Computed values

crystal	space group	functional	result
SrBe2N2	I4/mcm, No. 140	an optimally tuned hybrid (PBE-based, with a spin-orbit correction)	offset of the lowest direct gap above the band gap, calculated with the optimally tuned hybrid 0.12 eV
Li2CrTiO4	Imma, No. 74	r²SCAN+rVV10	density ρ 4.21 g cm⁻³; E_hull (compound itself excluded from the hull) 44 meV/atom; cohesive energy of the solid 5.58 eV/atom; DOS at the Fermi level 0.19 per eV per atom
CoFe3O6	P-1, No. 2	HSE06	V/N 10.9 Å3/atom
MnUN2	Pmmn, No. 59	r2SCAN	ΔEf -1.07 eV/atom
ilmenite-type magnesium metagermanate	R-3, No. 148	AFQMC on cohesion (against r²SCAN)	AFQMC correction to the cohesive energy 0.01 eV/atom
Lu3BiO6	Cmc21	HSE06	calculated smallest direct band-gap energy Eg,dir 2.66 eV
ordered Cs0.5Rb0.5PbI3	Fm-3m, No. 225	r²SCAN+rVV10	density ρ 4.70 g cm⁻³; E_hull (compound itself excluded from the hull) 79 meV/atom; cohesive energy of the solid 2.75 eV/atom
CdGe2I6	Pm, No. 6	r²SCAN+D4	density ρ 4.93 g cm⁻³; E_hull (compound itself excluded from the hull) 58 meV/atom